Experiment gives TlS (I4/mcm) a formation enthalpy of -52.72 kJ/mol (298 K). Within PET-OMAD-S (machine-learned potential), tetragonal TlS (I4/mcm) is found to have an E_f of -0.22 eV/atom.
V2W2B3C (Cm) was studied in r2SCAN meta-GGA, where its E_f equals -0.43 eV/atom.
Within r2SCAN meta-GGA, the V(F)[0] defect in LiTl2FeF6 (Fm-3m) (supercell of 40 atoms) (remark: doubtful: the run may have ended in a false, metastable or unconverged electronic or spin state) is found to have an average nearest-neighbor outward relaxation at the defect site of 0.200 angstrom and a max. displacement of host atoms of 0.205 angstrom.
Within rMS-RPBEl, K2Na2ThO4 (C2/m) (remark: doubtful) is found to have a harmonic mean of the directional hole effective masses of 4.202 m_e.
Within GGA-PBEsol, a neutral Te interstitial in La8GeTe4S3 (R-3m) (32-atom cell, from the pure elements) is found to have a defect formation energy of 1.39 eV.
A neutral Ni vacancy (site 1 of 2) in RhFeNi2O6 (R3) (40-atom cell) was studied in r2SCAN meta-GGA, where its total magnetization of the cell equals 24 μB and its largest local spin magnetic moment μ_spin equals 3.728 μB.
Within HSE06 hybrid DFT, the (010) Y6N5F surface (C2/m) (15.5 Å slab) (remark: doubtful) is found to have a workfunction of 3.00 eV.
Within HSE06 hybrid DFT, the Cd(In) defect (site 2 of 5) in In5GaP3As3 (Pm) (1 in every 10 substituted) (remark: doubtful: it includes the strain energy of another functional's geometry) is found to have a substitutional energy of 1.12 eV.
The V(Ni)[0] defect in CoPtNiSi6 (P3m1) (supercell of 36 atoms) was studied in DFT-LDA, where its density of states within about 0.4 eV of the Fermi energy equals 0.254 states/eV per atom.
Within r2SCAN meta-GGA, Sn3SiGe2N8 (Cm) is found to have a harmonic mean of the directional hole effective masses of 0.784 m_e, a GH of 130.5 GPa, an aggregate Young's modulus Y (VRH) of 325.5 GPa, an energy relative to the composition-weighted average of Sn3Ge3N8 and Sn3Si3N8 in their Imm2 forms of -7.636 meV/atom, a VRH Poisson's ratio of 0.247 and a theoretical Vickers hardness (Hv, empirical model) of 19.71 GPa.
A neutral Ru vacancy in RuCo2NiAl4 (P4/mmm) (32-atom cell) was studied in DFT-LDA, where its density of states within about 0.4 eV of the Fermi energy equals 0.532 states/eV per atom.
Within GGA-PBEsol, the V(La)[0] defect in La3AlO (Pm-3m) (supercell of 40 atoms) is found to have a density of states within about 0.4 eV of the Fermi energy of 0.690 states/eV per atom.